DFT results

formula & symmetry & theory & remark & formation energy [eV per atom] & observed \\
\hline
B3 LiCl & - & PBEsol & - & -1.9 & LiCl (Fm-3m): formation enthalpy -408.6 kJ/mol (298 K) \\
Sc4AsTe2Se2 & C2/m & PET-OMAD-S (machine-learned potential) & - & -1.4 & - \\
TaW$_4$Mo & No. 164 & r²SCAN+D3(BJ)-ATM+SOC & - & -0.1 & - \\
VGaO$_3$ & No. 63 & HSE06 & not the ground state & -2.3 & - \\